Task: estimate the result of a mean-field microkinetic model on rev-vdW-DF2 (worse than guessing on published processes) for thermal ALD of W on W(110) using W(CO)6 and HCOOH (doses: 10 Pa for 2 s then 100 Pa for 10 s, with 5 s purges) (remark: this model missed its lab check; the model has no sink for the precursor's carbon, so any that stays limits growth; saturation is unsure, as dense layers rebuild the surface; self-limited growth, with solid W17O47 favoured).
Answer: net W GPC at 300 °C 0.25 atoms/nm² and net W GPC at 400 °C 0.30 atoms/nm²